ordered Sn0.5Ge0.5 (No. 12) / PET-OMat-S (machine-learned potential) (remark: without LO-TO splitting) / highest zone-center phonon frequency: 248 cm⁻¹